Computed values

We ran TM on BiAl₂IrO₈ (#65) and found that its calculated Eg is 0.0 eV.

When AlNb₂TiC₂ (#194) (on the lattice of TiMo2AlC2) is calculated with MS1, the calculated Eg is 0.0 eV.

When Sc₂Se₂Te (#71) is calculated with DFT-LDA (remark: doubtful: the gap is so narrow that the bands may be inverted), the CBM effective mass is 0.38 m₀.

We ran DFT-LDA on AgPd4Sn (F-43m) (on the lattice of AgCu4Sn) and found that its density of states within about 0.2 eV of the Fermi energy is 0.511 states/eV per atom.

We ran SevenNet-0 (machine-learned potential) on PbPt₇ (#225) (+2% biaxial strain in the (110) plane) and found that its ΔE vs. the undeformed cell is 7.312 meV per atom and its mean biaxial stress (tension positive) is 3.918 GPa.

We ran EAM (force field) on AuPt₆Fe (#123) and found that its single-crystal elastic constant C44 is 73.30 GPa, its Poisson's ratio from the Hill-averaged bulk and shear moduli is 0.394, its longitudinal wave velocity of the polycrystalline aggregate is 4.118 km/s, its transverse elastic wave velocity in the polycrystal is 1.721 km/s and its Debye temperature from elastic constants is 236.6 K.

When NbNi (#221) is calculated with DFT-LDA, the density of states within about 0.2 eV of the Fermi energy is 1.369 states/eV per atom and the mean Fermi velocity ⟨vF⟩ is 3.589 10⁵ m/s.

We ran GGA-PBEsol on Ir₄La₂Si₄ON (#123) and found that its density of states within about 0.4 eV of the Fermi energy is 0.351 states/eV per atom.

When PbSrGeSe₄ (#40) (+2.4% shear strain between [100] and [010]) is calculated with HSE06 hybrid DFT, the strong-absorption edge at α = 10 × 10⁴ cm⁻¹ is 2.717 eV, the reflectance R at λ = 589 nm is 26.00 %, the refractive index at 589 nm is 3.081, the 589 nm extinction coefficient is 0.000, the refractive index at 193 nm is 1.988 and the 193 nm extinction coefficient is 1.965.

When Ir₇Fe (#225) is calculated with GGA-PBEsol, the mean atomic volume is 14 Å3/atom.

We ran PET-MAD-S 1.6 (machine-learned potential) on Bi₄Sc₅S (#71) (remark: without LO-TO splitting) and found that its highest optical phonon frequency at Γ is 250 cm⁻¹.

When CO₂ (carbon dioxide) (#12) is calculated with r2SCAN+rVV10, the formation energy per atom is -0.8 eV per atom.

We ran GGA-PBEsol on BaTlO6I (P312) and found that its calculated Eg is 1.7 eV.

We ran HSE06 hybrid DFT on B2 GaCo (at 5 GPa) and found that its density of states within about 0.2 eV of the Fermi energy is 0.263 states/eV per atom and its mean Fermi velocity ⟨vF⟩ is 3.843 10⁵ m/s.

We ran GGA-PBEsol on Na₆H₄ClF (#12) and found that its formation energy per atom is -0.9 eV per atom.

When Bi₂MgO₆ (#113) is calculated with SCAN, the formation energy per atom is -1.2 eV per atom.

We ran GGA-PBEsol on NaMgSb (P4/nmm) (-1% uniaxial strain along [110]) (remark: doubtful) and found that its εs is 17.

We ran MACE-MPA-0 (machine-learned potential) on PtNaO₆I (#149) and found that its softest optical mode frequency at q = 0 (negative if unstable) is 131.1 cm⁻¹.

When ThK₄Se₄ (#12) is calculated with GGA-PBEsol (remark: without LO-TO splitting), the highest optical phonon frequency at Γ is 169 cm⁻¹.

When ZnB2SiO6 (R-3) is calculated with GAM, the formation energy per atom is -1.9 eV per atom.

We ran rVV10 on P₂TeS₈ (#12) (remark: doubtful: it relaxed to a cell whose proportions differ from the given one's by over 8%) and found that its formation energy per atom is -0.1 eV per atom.

We ran SCAN on HgPbS₂ (#156) (on the lattice of SnHgS2) and found that its density of states within about 0.2 eV of the Fermi energy is 0.091 states/eV per atom.

When a nanosheet of NbS₂ (niobium(IV) sulfide) is calculated with GFN1-xTB (tight binding), the density of states within about 0.2 eV of the Fermi energy is 1.173 states/eV per atom.

We ran r2SCAN meta-GGA on SO₂ (sulfurous anhydride) (#41) (at 6 GPa) and found that its harmonic average of the effective mass of holes over crystal directions is 1.417 m₀.